crystal, case, functional, remark, Eb (positive if bound) relative to an isolated NH radical at fixed charge +2 [eV]
an O vacancy with added NH near the interface of amorphous HfO2 on amorphous In2O3, 0.6 Å into the amorphous In2O3 from interface 1, HISS, one site in one model; a lower structure may be missing; includes a wider rearrangement of the stack; not checked against measurements, 2.80